Y6ZnIn5 [Cmmm]
functional: r²SCAN
ρλ along the worst axis: 31.7 ×10⁻¹⁶ Ω m²

CoPd2Pt [P4/mmm, #123]
functional: r²SCAN
ρλ along the worst axis: 10.1 ×10⁻¹⁶ Ω m²
current spin polarization: 14 %

Eu2O10P3 [Cm, #8]
functional: r²SCAN
ρλ along the worst axis: 995 ×10⁻¹⁶ Ω m²
current spin polarization: 100 %

Sc6SiS5 [C2/m]
functional: r²SCAN
ρλ along the worst axis: 16.7 ×10⁻¹⁶ Ω m²

Rh5Sn [Cmmm]
functional: r²SCAN
ρλ along the worst axis: 13.4 ×10⁻¹⁶ Ω m²

Ag4Sb3Te8 [C2/m, #12]
functional: r2SCAN+rVV10
ρλ along the worst axis: 29.6 ×10⁻¹⁶ Ω m²

CoNi8 [I4/mmm, #139]
functional: r²SCAN
ρλ along the worst axis: 7.16 ×10⁻¹⁶ Ω m²
current spin polarization: 60 %

ordered Zr2In0.5Ga0.5C [P-6m2, #187]
functional: r²SCAN
ρλ along the worst axis: 98.4 ×10⁻¹⁶ Ω m²

Ag4Au2In3 [P-1]
functional: r²SCAN
ρλ along the worst axis: 14.9 ×10⁻¹⁶ Ω m²

Fe6PtRh [P4/mmm, #123]
functional: r²SCAN
ρλ along the worst axis: 13.0 ×10⁻¹⁶ Ω m²
current spin polarization: 67 %

LaPd2Sn2 [C2/m, #12]
functional: r²SCAN
ρλ along the worst axis: 15.9 ×10⁻¹⁶ Ω m²

Zr3Bi [P21/m]
functional: r²SCAN
ρλ along the worst axis: 36.4 ×10⁻¹⁶ Ω m²

NRh2Ti6 [P21/c, #14]
functional: r²SCAN
ρλ along the worst axis: 19.2 ×10⁻¹⁶ Ω m²

Ca11In9Zn4 [Cmmm, #65]
functional: r²SCAN
ρλ along the worst axis: 65.0 ×10⁻¹⁶ Ω m²

Zn5Ga7 [C2/m]
functional: r²SCAN
ρλ along the worst axis: 17.1 ×10⁻¹⁶ Ω m²

GeNi2 [P4/nmm, #129]
functional: r²SCAN
ρλ along the worst axis: 34.7 ×10⁻¹⁶ Ω m²